Within vdW-DF-cx, C substituting for N (site 2 of 3) in HfZrTiN3 (C2) (1 in 15) is found to have a density of states within about 0.4 eV of the Fermi energy of 0.361 states/eV per atom.

Within PBEsol, a neutral Ta vacancy (site 2 of 2) in KLiTa2O6 (C2) (30-atom cell) (remark: doubtful) is found to have a net magnetic moment of the simulation cell (spin only) of 0.001 μ_B and a maximum local spin moment of 0.000 μ_B.

A 2D form of ordered ZrS0.5Se1.5 (Cm) (1L) was studied in revTPSS, where its calculated E_gap equals 0.65 eV.

Within PBE, Pb5S2Se2Te (R-3m) (remark: doubtful: it includes the strain energy of another functional's geometry) is found to have an enthalpy of formation of -0.51 eV per atom.